When Ga_In in tetragonal MgInAlTe4 (I-4) (site fraction 1/5) is calculated with r²SCAN, the substitution energy E_sub is 0.19 eV.